Calculations on the (11-20) surface of RaGaAs in No. 156 (thickness t = 6.5 Å) with SG4 (remark: doubtful: it includes the strain energy of another functional's geometry) yield a surface energy per unit area of 0.5 J/m2. Calculations on the (11-20) surface of MgHf2C in No. 160 (thickness t = 4.9 Å) with HSE yield a work function Φ of 3.3 eV. Calculations on Cs2Au4AsP in No. 38 with N12 yield a highest Gamma-point phonon wavenumber of the calculated cell of 346.7 cm^-1 and a ΔE_mix vs. Cmcm CsAu2P and Cmcm CsAu2As of 3.883 meV/atom. Calculations on the (110) surface of NbPdGa in No. 107 (thickness t = 10.2 Å) with HISS (remark: doubtful: it includes the strain energy of another functional's geometry) yield a surface energy per unit area of 2.0 J/m2. Calculations on a Tl-for-Hg substitution in HgGaAlS3Se in No. 1 (on 1 of 5 sublattice sites) with r²SCAN+rVV10 yield a total spin magnetic moment of the cell of 0.999 Bohr magnetons and a largest local magnetic moment (spin contribution) of 0.205 Bohr magnetons. Calculations on the (100) surface of Au2Cu2Sn in P4/mbm (6.9 Å film) with GGA-PBEsol yield a calculated energy gap of 0.0 eV. Calculations on the (11-20) surface of Co6PdNi in No. 156 (thickness t = 5.0 Å) with r²SCAN yield a surface energy per unit area of 2.2 J/m2. Calculations on the (010) surface of Pd5Te in No. 12 (thickness t = 7.9 Å) with HSE (remark: doubtful: it includes the strain energy of another functional's geometry) yield a surface energy per unit area of 1.3 J/m2.